Calculated properties

HSE12+SOC run on AlGeSc (C2/m), (100) slab, 16.4 Å slab (remark: doubtful: it includes the strain energy of another functional's geometry) finished: specific surface energy = 1.0 J m⁻²
PBEsol run on AuTa8 (I4/mmm), (110) slab, 6.8 Å slab finished: specific surface energy = 3.1 J m⁻²